Simulation summary

rhombohedral Cd₃Sn₂Se₂Te₃ (R3m); PBEsol; E_f: -0.34 eV per atom
orthorhombic In₅N₂P₂As (Imm2); LDA (remark: doubtful: it includes the strain energy of another functional's geometry); E_f: -0.07 eV per atom
Al6PAs2Sb3 (P3m1); r²SCAN; E_f: -0.39 eV per atom
Sr3MgIn2 (P4/mmm); PBEsol; E_f: -0.33 eV per atom